formula, theory, remark, result
SiH3F* → SiH2F* + H* on W(110), optB88-vdW//rev-vdW-DF2, the same calculation in rev-vdW-DF2 missed its lab check; it probably has a faster way to split, barrier height from the adsorbed reactant to the transition state 0.04 eV; apparent activation energy relative to the gas-phase reactant -2.45 eV
the reaction Hf(N(CH3)2)(NH)* → Hf(N(CH3)2)* + NH* on Hf/N-terminated HfN(100), optB88-vdW//rev-vdW-DF2, the same calculation in rev-vdW-DF2 missed its lab check; the program warned about an electronic state, barrier height from the adsorbed reactant to the transition state 2.35 eV